Calculated properties

Boltzmann equation in r2SCAN+rVV10 gives CuMg2InSe4 (I-42m) (temperature: 300) an average lattice thermal conductivity at 300 K from the Boltzmann transport equation with r2SCAN of 6.58 W m⁻¹ K⁻¹, a κ$_{lat}$ along the lowest-conductivity axis (T = 300 K, BTE, r²SCAN) of 5.74 W m⁻¹ K⁻¹, a ratio of maximum to minimum directional lattice thermal conductivity at 300 K from the Boltzmann transport equation with the r2SCAN functional of 1.22, a mean ratio of phonon line width to phonon frequency at 300 K (DFT-BTE, r2SCAN) of 1.37 % and a relative coherence contribution to the lattice thermal conductivity at 300 K (BTE, r2SCAN) of 1.75 %.
Boltzmann equation in r2SCAN gives trigonal N$_{3}$ScY$_{2}$ (No. 164) an average lattice thermal conductivity at 300 K from the Boltzmann transport equation with r2SCAN of 11.84 W m⁻¹ K⁻¹, a κ$_{lat}$ along the lowest-conductivity axis (T = 300 K, BTE, r²SCAN) of 11.27 W m⁻¹ K⁻¹, a ratio of maximum to minimum directional lattice thermal conductivity at 300 K from the Boltzmann transport equation with the r2SCAN functional of 1.08, a mean ratio of phonon line width to phonon frequency at 300 K (DFT-BTE, r2SCAN) of 2.13 % and a relative coherence contribution to the lattice thermal conductivity at 300 K (BTE, r2SCAN) of 4.01 %.
Boltzmann equation in r2SCAN+D4 predicts that α-bismuth(III) telluride (temperature: 300) has an average lattice thermal conductivity at 300 K from the Boltzmann transport equation with r2SCAN of 1.71 W m⁻¹ K⁻¹, a κ$_{lat}$ along the lowest-conductivity axis (T = 300 K, BTE, r²SCAN) of 0.72 W m⁻¹ K⁻¹, a ratio of maximum to minimum directional lattice thermal conductivity at 300 K from the Boltzmann transport equation with the r2SCAN functional of 3.04, a mean ratio of phonon line width to phonon frequency at 300 K (DFT-BTE, r2SCAN) of 2.40 % and a relative coherence contribution to the lattice thermal conductivity at 300 K (BTE, r2SCAN) of 6.00 %. As measured, it has a thermal conductivity of 1.5 W/(m K) (300 K, lattice part).
Boltzmann equation in r2SCAN+rVV10 predicts that orthorhombic InSbSe (No. 62) (temperature: 300) has an average lattice thermal conductivity at 300 K from the Boltzmann transport equation with r2SCAN of 3.23 W m⁻¹ K⁻¹, a κ$_{lat}$ along the lowest-conductivity axis (T = 300 K, BTE, r²SCAN) of 1.36 W m⁻¹ K⁻¹, a ratio of maximum to minimum directional lattice thermal conductivity at 300 K from the Boltzmann transport equation with the r2SCAN functional of 4.37, a mean ratio of phonon line width to phonon frequency at 300 K (DFT-BTE, r2SCAN) of 1.27 % and a relative coherence contribution to the lattice thermal conductivity at 300 K (BTE, r2SCAN) of 1.74 %.
Boltzmann equation in r2SCAN gives tetragonal S$_{4}$SiZn$_{2}$ (No. 82) (temperature: 300) an average lattice thermal conductivity at 300 K from the Boltzmann transport equation with r2SCAN of 11.03 W m⁻¹ K⁻¹, a lattice thermal conductivity along the least conductive direction at 300 K (r2SCAN) of 10.59 W m⁻¹ K⁻¹, a r2SCAN anisotropy ratio (max/min) of the lattice thermal conductivity κ$_{L}$ at 300 K of 1.06, a mean fractional phonon linewidth ⟨Γ/ω⟩ at T = 300 K from r²SCAN of 1.1 % and a relative coherence contribution to the lattice thermal conductivity at 300 K (BTE, r2SCAN) of 0.71 %.
Boltzmann equation in r2SCAN gives Sc2SnTe4 (C2/m) (temperature: 300, grain: 50) an average lattice thermal conductivity at 300 K from the Boltzmann transport equation with r2SCAN of 1.55 W m⁻¹ K⁻¹, a κ$_{lat}$ along the lowest-conductivity axis (T = 300 K, BTE, r²SCAN) of 1.07 W m⁻¹ K⁻¹, a ratio of maximum to minimum directional lattice thermal conductivity at 300 K from the Boltzmann transport equation with the r2SCAN functional of 1.93, a mean ratio of phonon line width to phonon frequency at 300 K (DFT-BTE, r2SCAN) of 3.18 %, a relative coherence contribution to the lattice thermal conductivity at 300 K (BTE, r2SCAN) of 8.02 % and an average lattice thermal conductivity at 300 K for a grain size of 50 nm (r2SCAN) of 1 W m⁻¹ K⁻¹.
Boltzmann equation in r2SCAN predicts that wurtzite magnesium selenide (No. 186) (temperature: 300, grain: 1) has an average lattice thermal conductivity at 300 K from the Boltzmann transport equation with r2SCAN of 24.83 W m⁻¹ K⁻¹, a κ$_{lat}$ along the lowest-conductivity axis (T = 300 K, BTE, r²SCAN) of 23.52 W m⁻¹ K⁻¹, a ratio of maximum to minimum directional lattice thermal conductivity at 300 K from the Boltzmann transport equation with the r2SCAN functional of 1.17, a mean ratio of phonon line width to phonon frequency at 300 K (DFT-BTE, r2SCAN) of 0.73 %, a relative coherence contribution to the lattice thermal conductivity at 300 K (BTE, r2SCAN) of 0.15 % and a r2SCAN-BTE mean phonon thermal conductivity κ$_{ph}$ at 300 K with 1 nm grains of 0.585 W m⁻¹ K⁻¹.
Boltzmann equation in r2SCAN+D4 predicts that orthorhombic GeScTe$_{4}$ (No. 36) (remark: without scattering by electrons; metallic, and in good metals electrons carry most of the heat; the lattice part leaves out scattering by electrons, so may be too high) has an average lattice thermal conductivity at 300 K from the Boltzmann transport equation with r2SCAN of 1.58 W m⁻¹ K⁻¹, a vdW-corrected r2SCAN phonon thermal conductivity κ$_{ph}$ in the direction of poorest heat conduction at 300 K of 0.467 W m⁻¹ K⁻¹ and a ratio of maximum to minimum directional lattice thermal conductivity at 300 K from the Boltzmann transport equation with the r2SCAN functional of 6.96.
Boltzmann equation in r2SCAN gives tetragonal Be$_{4}$CdTe$_{5}$ (No. 82) (temperature: 300) an average lattice thermal conductivity at 300 K from the Boltzmann transport equation with r2SCAN of 11.60 W m⁻¹ K⁻¹, a lattice thermal conductivity along the least conductive direction at 300 K (r2SCAN) of 11.26 W m⁻¹ K⁻¹, a r2SCAN anisotropy ratio (max/min) of the lattice thermal conductivity κ$_{L}$ at 300 K of 1.04, a mean fractional phonon linewidth ⟨Γ/ω⟩ at T = 300 K from r²SCAN of 0.6 % and a relative coherence contribution to the lattice thermal conductivity at 300 K (BTE, r2SCAN) of 0.72 %.
Boltzmann equation in r2SCAN predicts that rhombohedral AsGd$_{4}$Se$_{3}$ (No. 166) (temperature: 300) (remark: without scattering by electrons or spins; metallic, and in good metals electrons carry most of the heat; the lattice part leaves out scattering by electrons, so may be too high) has an average lattice thermal conductivity at 300 K from the Boltzmann transport equation with r2SCAN of 15.10 W m⁻¹ K⁻¹, a lattice thermal conductivity along the least conductive direction at 300 K (r2SCAN) of 14.96 W m⁻¹ K⁻¹ and a ratio of maximum to minimum directional lattice thermal conductivity at 300 K from the Boltzmann transport equation with the r2SCAN functional of 1.01.
Boltzmann equation in r2SCAN+rVV10 predicts that rhombohedral silicon monotelluride (No. 160) (temperature: 300) (remark: without scattering by electrons) has an average lattice thermal conductivity at 300 K from the Boltzmann transport equation with r2SCAN of 6.70 W m⁻¹ K⁻¹, a κ$_{lat}$ along the lowest-conductivity axis (T = 300 K, BTE, r²SCAN) of 5.42 W m⁻¹ K⁻¹ and a ratio of maximum to minimum directional lattice thermal conductivity at 300 K from the Boltzmann transport equation with the r2SCAN functional of 1.35.
Boltzmann equation in r2SCAN+rVV10 predicts that orthorhombic Mg$_{2}$S$_{3}$Zn (No. 36) (temperature: 300) has an average lattice thermal conductivity at 300 K from the Boltzmann transport equation with r2SCAN of 13.81 W m⁻¹ K⁻¹, a κ$_{lat}$ along the lowest-conductivity axis (T = 300 K, BTE, r²SCAN) of 12.42 W m⁻¹ K⁻¹, a ratio of maximum to minimum directional lattice thermal conductivity at 300 K from the Boltzmann transport equation with the r2SCAN functional of 1.26, a mean ratio of phonon line width to phonon frequency at 300 K (DFT-BTE, r2SCAN) of 0.92 % and a relative coherence contribution to the lattice thermal conductivity at 300 K (BTE, r2SCAN) of 1.25 %.
Boltzmann equation in r2SCAN+rVV10 predicts that rhombohedral Gd$_{2}$I$_{2}$Sn (No. 166) (temperature: 300) (remark: without scattering by spins) has an average lattice thermal conductivity at 300 K from the Boltzmann transport equation with r2SCAN of 3.53 W m⁻¹ K⁻¹, a κ$_{lat}$ along the lowest-conductivity axis (T = 300 K, BTE, r²SCAN) of 0.80 W m⁻¹ K⁻¹ and a lattice thermal conductivity anisotropy κ$_{max}$/κ$_{min}$ at 300 K (dispersion-corrected r2SCAN) of 6.17.
Boltzmann equation in r2SCAN gives Cu2CdSiTe2S2 (C2) an average lattice thermal conductivity at 300 K from the Boltzmann transport equation with r2SCAN of 3.75 W m⁻¹ K⁻¹, a κ$_{lat}$ along the lowest-conductivity axis (T = 300 K, BTE, r²SCAN) of 3.47 W m⁻¹ K⁻¹, a ratio of maximum to minimum directional lattice thermal conductivity at 300 K from the Boltzmann transport equation with the r2SCAN functional of 1.13, a mean ratio of phonon line width to phonon frequency at 300 K (DFT-BTE, r2SCAN) of 2.76 % and a relative coherence contribution to the lattice thermal conductivity at 300 K (BTE, r2SCAN) of 1.93 %.
Boltzmann equation in r2SCAN gives tetragonal CdSe$_{5}$Zn$_{4}$ (No. 82) (temperature: 300) an average lattice thermal conductivity at 300 K from the Boltzmann transport equation with r2SCAN of 8.39 W m⁻¹ K⁻¹, a κ$_{lat}$ along the lowest-conductivity axis (T = 300 K, BTE, r²SCAN) of 8.20 W m⁻¹ K⁻¹, a ratio of maximum to minimum directional lattice thermal conductivity at 300 K from the Boltzmann transport equation with the r2SCAN functional of 1.04, a mean ratio of phonon line width to phonon frequency at 300 K (DFT-BTE, r2SCAN) of 1.23 % and a relative coherence contribution to the lattice thermal conductivity at 300 K (BTE, r2SCAN) of 1.90 %.
Boltzmann equation in r2SCAN gives Ba2S3 (P21/c) (temperature: 300, grain: 20) an average lattice thermal conductivity at 300 K from the Boltzmann transport equation with r2SCAN of 0.80 W m⁻¹ K⁻¹, a κ$_{lat}$ along the lowest-conductivity axis (T = 300 K, BTE, r²SCAN) of 0.78 W m⁻¹ K⁻¹, a ratio of maximum to minimum directional lattice thermal conductivity at 300 K from the Boltzmann transport equation with the r2SCAN functional of 1.06, a mean ratio of phonon line width to phonon frequency at 300 K (DFT-BTE, r2SCAN) of 5.65 %, a relative coherence contribution to the lattice thermal conductivity at 300 K (BTE, r2SCAN) of 27.65 % and an average lattice thermal conductivity at 300 K for a grain size of 20 nm (r2SCAN) of 0.549 W m⁻¹ K⁻¹.